Calculated properties

* PdAgO2 (#47), (001) plane strained biaxially by -2%: LAK density of states within about 0.2 eV of the Fermi level 0.454 states/eV per atom, mean Fermi velocity 3.132 10⁵ m/s, energy relative to the unstrained cell 6.013 meV/atom, mean in-plane stress, positive in tension -3.066 GPa
* Ta2NbC2Si (#107), in the Ta2VC2Si lattice: DFT-r2SCAN density of states within about 0.2 eV of the Fermi level 0.198 states/eV per atom, Drude plasma energy (mean over directions) 3.175 eV, Drude plasma energy (in the basal plane) 3.866 eV, Drude plasma energy (along c) 0.583 eV, resistivity times mean free path, ρλ (mean over directions) 28.24 10⁻¹⁶ Ω m², resistivity times mean free path, ρλ (in the basal plane) 19.10 10⁻¹⁶ Ω m²
* HfRuCuSi2 (I-4m2), +2.25% biaxial strain in the (001) plane: optB86b-vdW density of states within about 0.2 eV of the Fermi level 0.656 states/eV per atom
* Ni2AuAl (#123): DFT-PBEsol (remark: doubtful: the average over energy may be far from the value at the Fermi level itself, and can even change the other way) density of states within about 0.2 eV of the Fermi level 0.383 states/eV per atom
* Zn4SnS3Se2 (Imm2): DFT (LDA) density of states within about 0.2 eV of the Fermi level 0.130 states/eV per atom
* PdNiSn4 (#123): DFT-PBEsol density of states within about 0.2 eV of the Fermi level 0.442 states/eV per atom, shear modulus (Hill average) 28.04 GPa, Young's modulus (Hill average) 75.62 GPa, elastic constant C11 118.7 GPa, elastic constant C12 70.08 GPa, elastic constant C13 60.36 GPa
* ScZrW4 (#216): vdW-DF3-opt2 density of states within about 0.2 eV of the Fermi level 0.675 states/eV per atom, shear modulus (Hill average) 79.87 GPa, Young's modulus (Hill average) 212.2 GPa, elastic constant C11 293.3 GPa, elastic constant C12 162.5 GPa, elastic constant C44 91.31 GPa
* Y2ZnIn (#225), (110) plane strained biaxially by +1.5%: r²SCAN+SOC density of states within about 0.2 eV of the Fermi level 0.651 states/eV per atom, mean Fermi velocity 3.760 10⁵ m/s, energy relative to the unstrained cell 4.559 meV/atom, mean in-plane stress, positive in tension 1.934 GPa
* 3R-TaS2 (R3m), +2% biaxial strain in the (0001) plane, other dimensions held: rVV10 density of states within about 0.2 eV of the Fermi level 0.885 states/eV per atom, mean Fermi velocity 2.267 10⁵ m/s, energy relative to the unstrained cell 12.20 meV/atom, mean in-plane stress, positive in tension 4.663 GPa
* PtPd5 (P-6m2): r²SCAN-L density of states within about 0.2 eV of the Fermi level 2.349 states/eV per atom
* NbTaW2Mo4 (P4/mmm): DFT-PBEsol density of states within about 0.2 eV of the Fermi level 0.454 states/eV per atom, shear modulus (Hill average) 119.5 GPa, Young's modulus (Hill average) 312.5 GPa, elastic constant C11 426.4 GPa, elastic constant C12 223.6 GPa, elastic constant C13 164.8 GPa
* PdAuZn (#107), (001) plane strained biaxially by +0.75%: DFT (LDA) density of states within about 0.2 eV of the Fermi level 0.322 states/eV per atom, mean Fermi velocity 8.269 10⁵ m/s, energy relative to the unstrained cell 0.279 meV/atom, mean in-plane stress, positive in tension 0.486 GPa